{"formula": "layered hexagonal (held flat) GaN with Be on 4.17% of the cation sites and Ge on 4.17% of the cation sites", "case": "stress-free, one quasi-random Ga44Be2Ge2N48 cell", "xc": "DFT-PBEsol", "remark": "not checked against measurements", "ΔE vs. wurtzite (B4) [meV per formula unit]": 457.0}
{"formula": "zinc blende GaN co-doped with 16.7% Ca and 8.33% Nb on the cation sites", "case": "fully relaxed Ga₃₆Ca₈Nb₄N₄₈ supercell, one special quasi-random structure", "xc": "r2SCAN+rVV10", "remark": "not checked against measurements", "ΔE vs. wurtzite (B4) [meV per formula unit]": 88.8}
{"formula": "zinc blende AlN co-doped with 25% Sr and 25% Sn on the cation sites", "case": "fully relaxed Al₂₄Sr₁₂Sn₁₂N₄₈ supercell, one special quasi-random structure", "xc": "r2SCAN+rVV10", "remark": "not checked against measurements", "ΔE vs. wurtzite (B4) [meV per formula unit]": 95.5}
{"formula": "layered hexagonal GaN co-doped with 6.25 cat% Mg and 2.08 cat% W, held flat", "case": "fully relaxed Ga₄₄Mg₃WN₄₈ supercell, one special quasi-random structure", "xc": "DFT-PBEsol", "remark": "not checked against measurements", "ΔE vs. wurtzite (B4) [meV per formula unit]": 392.2}